First-principles data

formula & space group & system & experiment & method & computed energy gap [eV] \\
\hline
A15 Ta$_{3}$Si & - & - & band gap 0 eV (A15, a metal, no gap) & MS1 & 0.00 \\
discandium trisulfide(100) surface & Fddd, orthorhombic & 3.7 Å film & bulk Sc2S3 (Fddd): band gap 2.78 eV & hybrid DFT (HSE06) & 2.90 \\
AlZnCu$_{2}$Sc$_{4}$(11$\bar{2}$0) surface & R$\bar{3}$m, rhombohedral & 9.3 Å film & - & hybrid DFT (HSE06) & 0.00 \\
ZrSiTe & P4/nmm & sheet, 1 layer & - & HSE03 & 0.00 \\